[PBE] Hf3TaC4 (Pm-3m, No. 221): density ρ = 13.04 g/cm^3, energy relative to competing phases = 4 meV per atom, atomization energy per atom = 8.21 eV atom⁻¹, D(EF) = 0.20 per eV per atom
[r2SCAN+rVV10] Cs2FeCrS4 (C2/m, No. 12): density ρ = 3.64 g/cm^3, energy relative to competing phases = 32 meV per atom, atomization energy per atom = 3.96 eV atom⁻¹
[r2SCAN+rVV10] HfCl3 (P-62m, No. 189): density ρ = 4.59 g/cm^3
[r2SCAN+U] NaMn2F6 (Cmmm): density ρ = 3.54 g/cm^3, energy relative to competing phases = 15 meV per atom
[r²SCAN] LiSn2Te3 (P-3m1): density ρ = 5.93 g/cm^3, energy relative to competing phases = 17 meV per atom, atomization energy per atom = 2.95 eV atom⁻¹, D(EF) = 0.44 per eV per atom
[r²SCAN] MnFe3B (Pmmn, No. 59): density ρ = 7.45 g/cm^3, energy relative to competing phases = 22 meV per atom, atomization energy per atom = 4.85 eV atom⁻¹, D(EF) = 0.60 per eV per atom
[r²SCAN] V3Fe2B14 (R-3m, No. 166): density ρ = 4.88 g/cm^3, energy relative to competing phases = 69 meV per atom, atomization energy per atom = 6.15 eV atom⁻¹, D(EF) = 0.25 per eV per atom
[r²SCAN] BaAlSnBi (I4/mmm, No. 139): density ρ = 6.35 g/cm^3, energy relative to competing phases = 50 meV per atom, atomization energy per atom = 3.32 eV atom⁻¹, D(EF) = 0.25 per eV per atom
[PBE] Ag3CrClO4 (P4/nmm, No. 129): density ρ = 5.30 g/cm^3, energy relative to competing phases = 2 meV per atom, atomization energy per atom = 3.79 eV atom⁻¹
[r²SCAN] Mg3PCl3 (Pm-3m, No. 221): density ρ = 2.46 g/cm^3, energy relative to competing phases = 55 meV per atom, atomization energy per atom = 3.40 eV atom⁻¹
[r2SCAN+rVV10] ilmenite-type NiMnO3 (R-3): density ρ = 5.83 g/cm^3, energy relative to competing phases = -64 meV per atom, atomization energy per atom = 5.19 eV atom⁻¹
[r²SCAN] CaRu2O6 (P-31m, No. 162): density ρ = 4.93 g/cm^3, energy relative to competing phases = -45 meV per atom, atomization energy per atom = 5.18 eV atom⁻¹
[r2SCAN+rVV10] LuHfTe (I4/mmm, No. 139): density ρ = 11.51 g/cm^3, energy relative to competing phases = 145 meV per atom, atomization energy per atom = 5.33 eV atom⁻¹, D(EF) = 0.51 per eV per atom
[r2SCAN+D4] ZrO2 (P-3m1): density ρ = 4.76 g/cm^3, energy relative to competing phases = 302 meV per atom [expt.: ZrO2 (phase not stated): density = 6.1 g/cm³ (ceramic, approximate value)]
[r²SCAN] layered LiCoO2 (R-3m, No. 166): density ρ = 5.12 g/cm^3, energy relative to competing phases = -53 meV per atom, atomization energy per atom = 4.75 eV atom⁻¹ [expt.: density = 5.1 g/cm³ (layered, theoretical density)]
[PBE] TiS (Pm-3m, No. 221): density ρ = 4.66 g/cm^3, energy relative to competing phases = 379 meV per atom, atomization energy per atom = 5.28 eV atom⁻¹, D(EF) = 0.36 per eV per atom [expt.: TiS (P63/mmc): density = 4.57 g/cm³ (x-ray)]